Relaxed structures from a DFT study of Ca on La's site next to Si on Al's site in LaAlO3 (R-3c)

They can include metastable forms, forms that only their symmetry keeps from distorting, and reference structures, such as a clean host or a free molecule. Many lattices were held, and may come from another functional. Learned potentials proposed many of the starting structures, and made any amorphous part.

A supercell with the defect (15 Al, 1 Ca, 15 La, 48 O and 1 Si atoms), relaxed in r2SCAN:
80
Lattice="0 -6.1994 8.7408 -5.3688 3.0997 8.7408 -5.3688 -3.0997 -8.7408" pbc="T T T"
La -5.374 -3.101 -5.461
Al -2.688 -1.55 -4.368
O -5.349 -4.558 -3.416
O -6.77 -2.242 -3.159
O -4.085 -2.18 -3.24
Al -5.37 -3.097 -2.185
O -3.966 -3.95 -1.205
La -5.388 -6.189 -1.082
O -6.655 -4.008 -1.122
La -8.056 -1.57 -1.086
La -2.685 -1.549 -1.084
O -5.392 -1.636 -0.946
Al -0.009 0.003 0.011
O -5.363 -7.647 0.943
O -2.684 -2.995 0.949
O -8.044 -2.993 0.955
O -4.077 -5.297 1.107
La -5.367 -3.096 1.098
O -6.764 -0.626 1.125
O -1.401 -0.629 1.128
O -6.76 -5.348 1.212
O -9.444 -0.689 1.198
O -4.084 -0.699 1.214
Al -5.369 -6.201 2.187
Al -8.057 -1.548 2.191
Al -2.683 -1.547 2.19
O -3.973 -7.046 3.161
O -3.975 -2.463 3.25
O -6.664 -2.409 3.184
O -1.286 -2.398 3.158
O -6.663 -7.1 3.264
La -8.057 -4.646 3.261
La -2.686 -4.642 3.278
O -9.343 -2.469 3.253
La -5.365 0 3.278
O -5.374 -4.748 3.434
O -8.061 -0.106 3.43
O -2.688 -0.108 3.433
Al -5.364 -3.102 4.397
Al -0.004 -3.095 4.364
Al -2.683 1.54 4.372
O -2.679 -6.089 5.315
O -5.382 -1.444 5.307
O -8.053 -6.027 5.376
La -5.351 -6.18 5.477
O -6.828 -3.784 5.545
O -1.379 -3.735 5.503
La -2.712 -1.567 5.483
La -8.029 -1.541 5.481
O -4.081 0.924 5.496
O -9.385 -3.841 5.624
O -4.092 -3.796 5.592
O -6.769 0.847 5.59
Si -8.036 -4.639 6.566
Al -2.705 -4.636 6.566
Al -5.37 -0.022 6.568
O -6.734 -5.472 7.493
O -1.277 -5.498 7.53
O -3.961 -0.832 7.531
O -3.975 -5.587 7.61
O -9.285 -5.519 7.567
O -6.654 -0.926 7.625
O -8.072 -3.271 7.739
Ca -5.342 -3.075 7.659
O -2.667 -3.205 7.802
O -5.358 1.463 7.793
Al -5.368 -6.172 8.742
Al -8.034 -1.553 8.735
Al -2.701 -1.558 8.737
O -5.366 -4.538 9.671
La -8.028 -4.636 9.839
La -2.714 -4.636 9.819
La -5.374 -0.026 9.816
O -4.074 -2.173 9.885
O -6.789 -2.257 9.963
Al -5.37 -3.1 10.902
O -3.965 -3.934 11.918
O -6.651 -4.019 11.989
O -5.371 -1.652 12.176
La -5.388 -3.109 14.198

A supercell with the defect (15 Al, 1 Ca, 15 La, 48 O and 1 Si atoms), relaxed in HSE06:
80
Lattice="0 -6.1994 8.7408 -5.3688 3.0997 8.7408 -5.3688 -3.0997 -8.7408" pbc="T T T"
La -5.372 -3.099 -5.462
Al -2.688 -1.551 -4.369
O -5.348 -4.54 -3.443
O -4.101 -2.151 -3.238
O -6.785 -2.229 -3.134
Al -5.37 -3.096 -2.185
O -3.951 -3.961 -1.231
La -5.386 -6.189 -1.085
O -6.638 -4.033 -1.124
La -8.057 -1.566 -1.088
La -2.685 -1.548 -1.086
O -5.392 -1.653 -0.918
Al -0.012 0.005 0.012
O -5.368 -7.626 0.913
O -8.045 -2.972 0.928
O -2.684 -2.974 0.923
O -4.09 -5.269 1.108
La -5.368 -3.098 1.098
O -6.776 -0.599 1.131
O -1.416 -0.599 1.132
O -6.771 -5.331 1.239
O -9.456 -0.67 1.224
O -4.096 -0.686 1.24
Al -5.368 -6.201 2.186
Al -8.056 -1.547 2.192
Al -2.682 -1.546 2.19
O -3.958 -7.063 3.131
O -1.271 -2.411 3.13
O -9.33 -2.497 3.249
O -3.96 -2.49 3.247
O -6.65 -2.426 3.159
O -6.649 -7.127 3.262
La -8.057 -4.645 3.263
La -2.687 -4.642 3.277
La -5.366 0.002 3.277
O -5.367 -4.769 3.461
O -8.058 -0.128 3.461
O -2.686 -0.129 3.462
Al -5.36 -3.103 4.395
Al -0.005 -3.095 4.36
Al -2.683 1.536 4.372
O -2.683 -6.069 5.286
O -5.387 -1.428 5.281
O -8.058 -6.007 5.353
La -5.354 -6.179 5.479
O -6.847 -3.766 5.546
O -1.391 -3.708 5.505
La -2.711 -1.569 5.486
La -8.028 -1.547 5.485
O -4.096 0.949 5.496
O -9.398 -3.832 5.647
O -4.105 -3.782 5.616
O -6.784 0.861 5.616
Si -8.041 -4.641 6.564
Al -2.705 -4.636 6.565
Al -5.371 -0.022 6.569
O -6.73 -5.486 7.468
O -1.266 -5.514 7.503
O -3.944 -0.84 7.506
O -3.964 -5.612 7.607
O -9.274 -5.543 7.559
O -6.641 -0.949 7.624
Ca -5.341 -3.076 7.655
O -8.076 -3.293 7.758
O -2.658 -3.224 7.828
O -5.354 1.445 7.821
Al -5.367 -6.172 8.746
Al -2.698 -1.557 8.738
Al -8.034 -1.548 8.735
O -5.366 -4.52 9.646
La -8.027 -4.637 9.835
La -2.713 -4.636 9.82
La -5.372 -0.027 9.816
O -4.084 -2.146 9.891
O -6.803 -2.246 9.986
Al -5.369 -3.101 10.901
O -3.95 -3.947 11.894
O -6.637 -4.047 11.986
O -5.372 -1.671 12.2
La -5.388 -3.11 14.199

A supercell with the defect (15 Al, 1 Ca, 15 La, 48 O and 1 Si atoms), relaxed in PBEsol:
80
Lattice="0 -6.1994 8.7408 -5.3688 3.0997 8.7408 -5.3688 -3.0997 -8.7408" pbc="T T T"
La -5.373 -3.097 -5.465
Al -2.688 -1.551 -4.367
O -5.345 -4.524 -3.465
O -6.735 -2.18 -3.158
O -4.053 -2.157 -3.184
Al -5.37 -3.095 -2.184
O -6.687 -4.027 -1.177
O -4 -4.005 -1.205
La -5.387 -6.184 -1.087
La -8.058 -1.568 -1.093
La -2.684 -1.545 -1.088
O -5.395 -1.669 -0.893
Al -5.374 -9.293 0.01
O -5.372 -7.61 0.892
O -8.045 -2.955 0.905
O -2.69 -2.959 0.904
La -5.367 -3.098 1.103
O -6.726 -5.282 1.216
O -4.045 -5.279 1.16
O -9.409 -0.623 1.205
O -6.731 -0.602 1.182
O -4.051 -0.637 1.219
O -1.368 -0.609 1.181
Al -5.369 -6.201 2.187
Al -8.056 -1.546 2.192
Al -2.683 -1.546 2.191
O -6.698 -7.117 3.209
O -4.006 -7.111 3.156
O -9.376 -2.492 3.197
O -6.696 -2.469 3.18
O -4.008 -2.48 3.201
O -1.318 -2.458 3.155
La -8.055 -4.641 3.26
La -2.688 -4.637 3.273
La -5.364 0.004 3.274
O -5.366 -4.785 3.484
O -8.058 -0.145 3.486
O -2.683 -0.144 3.485
Al -5.366 -3.104 4.398
Al -0.003 -3.098 4.364
Al -2.683 1.54 4.373
O -2.681 -6.053 5.262
O -8.058 -5.995 5.328
O -5.392 -1.413 5.262
La -5.352 -6.187 5.482
La -2.712 -1.572 5.488
La -8.027 -1.546 5.491
O -4.051 0.939 5.545
O -9.356 -3.785 5.621
O -6.793 -3.768 5.6
O -4.06 -3.738 5.597
O -1.349 -3.714 5.555
O -6.738 0.905 5.596
Si -8.04 -4.641 6.566
Al -2.702 -4.639 6.566
Al -5.37 -0.021 6.57
O -1.307 -5.561 7.522
O -9.322 -5.537 7.515
O -6.772 -5.538 7.493
O -3.994 -0.896 7.529
O -4.003 -5.612 7.558
Ca -5.332 -3.062 7.647
O -6.688 -0.938 7.579
O -8.08 -3.304 7.785
O -5.347 1.429 7.844
O -2.656 -3.242 7.854
Al -5.368 -6.168 8.744
Al -8.037 -1.551 8.737
Al -2.698 -1.556 8.738
O -5.367 -4.495 9.613
La -8.027 -4.64 9.843
La -2.711 -4.641 9.828
La -5.374 -0.029 9.823
O -4.039 -2.148 9.943
O -6.76 -2.197 9.97
Al -5.37 -3.101 10.901
O -6.681 -4.043 11.938
O -3.997 -3.993 11.915
O -5.372 -1.688 12.223
La -5.39 -3.114 14.201

A supercell with the defect (15 Al, 1 Ca, 15 La, 48 O and 1 Si atoms), relaxed in RPBE:
80
Lattice="0 -6.1994 8.7408 -5.3688 3.0997 8.7408 -5.3688 -3.0997 -8.7408" pbc="T T T"
La -5.373 -3.1 -5.463
Al -2.688 -1.551 -4.368
O -5.344 -4.537 -3.447
O -4.089 -2.152 -3.225
O -6.773 -2.222 -3.141
Al -5.37 -3.096 -2.184
O -3.962 -3.968 -1.223
La -5.388 -6.188 -1.084
O -6.65 -4.034 -1.137
La -8.056 -1.569 -1.089
La -2.685 -1.548 -1.085
O -5.396 -1.657 -0.914
O -5.365 -7.624 0.912
O -8.042 -2.97 0.923
O -2.683 -2.973 0.92
O -4.081 -5.271 1.12
La -5.367 -3.097 1.099
O -6.765 -0.6 1.143
O -1.403 -0.603 1.144
O -6.763 -5.324 1.231
O -9.445 -0.664 1.217
O -4.085 -0.677 1.231
Al -5.369 -6.201 2.187
Al -8.056 -1.547 2.191
Al -2.683 -1.546 2.19
O -3.968 -7.07 3.14
O -1.283 -2.42 3.14
O -9.341 -2.495 3.236
O -3.973 -2.486 3.235
O -6.662 -2.433 3.165
O -6.659 -7.125 3.25
La -8.057 -4.644 3.26
La -2.687 -4.64 3.275
La -5.364 0.001 3.276
O -5.37 -4.77 3.464
O -8.062 -0.13 3.464
O -2.688 -0.13 3.465
Al -5.364 -3.103 4.398
Al -0.003 -3.097 4.364
Al -2.683 1.54 4.373
O -2.679 -6.066 5.281
O -8.053 -6.01 5.346
O -5.386 -1.424 5.277
La -5.351 -6.182 5.477
O -1.381 -3.709 5.519
La -2.711 -1.568 5.484
La -8.029 -1.543 5.484
O -4.087 0.947 5.508
O -9.391 -3.821 5.637
O -6.828 -3.761 5.559
O -4.097 -3.772 5.615
O -6.774 0.869 5.611
Si -8.039 -4.64 6.566
Al -2.705 -4.636 6.565
Al -5.37 -0.022 6.569
O -6.731 -5.494 7.479
O -1.276 -5.522 7.51
O -3.957 -0.855 7.511
O -3.974 -5.612 7.593
O -9.287 -5.544 7.553
O -6.647 -0.954 7.613
Ca -5.339 -3.074 7.656
O -8.075 -3.29 7.768
O -2.667 -3.228 7.835
O -5.355 1.441 7.824
Al -5.369 -6.17 8.743
Al -8.034 -1.553 8.733
Al -2.699 -1.557 8.738
Al -0.007 -6.194 8.75
O -5.363 -4.511 9.634
La -8.027 -4.637 9.84
La -2.712 -4.638 9.823
La -5.374 -0.026 9.818
O -4.077 -2.145 9.9
O -6.794 -2.239 9.981
Al -5.369 -3.101 10.901
O -3.961 -3.953 11.899
O -6.646 -4.048 11.975
O -5.375 -1.675 12.205
La -5.39 -3.111 14.199
